Computed values

Formula, Symmetry, Theory, Net magnetic moment [μB/atom]
HeTi₄Al₄, No. 139, r2SCAN meta-GGA, 0.00
cristobalite-type BPO4, I-4, r2SCAN meta-GGA, 0.00